compound	symmetry	method	V/N [A^3/atom]
MoReC<sub>2</sub>Se<sub>2</sub>	P2/m	LDA	14.9